LaNiCu$_2$ intermetallic [R3m, #160] / PET-OMat-S (machine-learned potential) / V/N 18.2 Å³ per atom
NaCl-type GaSb / AM05 / V/N 23.1 Å³ per atom
scandium copper oxide (Sc$_3$CuO) [Cmcm, #63], at 6 GPa / r2SCAN / V/N 15.4 Å³ per atom
Hf$_3$V$_2$In$_3$ intermetallic [Immm, #71] / MACE-MPA-0 (machine-learned potential) / V/N 19.8 Å³ per atom
lanthanum iron rhodium germanide (La$_2$FeRhGe$_4$) [Amm2, #38], -0.75% biaxial strain in the (010) plane / PBEsol / V/N 19.2 Å³ per atom
PbLi$_2$PH [Cmcm, #63] / r2SCAN / V/N 16.3 Å³ per atom
tungsten aluminum nitride (W$_3$AlN$_4$) [Fmm2, #42] / PBEsol / V/N 9.8 Å³ per atom
Ta$_3$Hf$_2$W$_3$ intermetallic [Immm, #71] / PBEsol / V/N 17.5 Å³ per atom